W(110) (clean surface), reaction AlMe2(OiPr) → AlC4H10O* + CH3* (AlMe2(OiPr) = isopropoxodimethylaluminium), 1.13 nm² cell; r²SCAN+rVV10 (remark: an unconfirmed saddle); Al-C distance at the transition state (a bond that the reaction breaks): 2.17 Å; lower bound on the transition state's imaginary frequency: 46 cm-1
Cu(111) (clean surface), reaction AlMe2(OiPr) → AlMe(OiPr)* + Me* (AlMe2(OiPr) = isopropoxodimethylaluminium), 0.88 nm² cell; r²SCAN+rVV10; Al-C distance at the transition state (a bond that the reaction breaks): 3.09 Å; lower bound on the transition state's imaginary frequency: 40 cm-1